acetylacetone (enol) adsorbed on 4H-SiC(000-1), with one H on each top C atom (1.02 intact molecules per nm²) was studied in r²SCAN+rVV10, where its d_min(H_ads···H_surf), nonbonded equals 2.26 Å.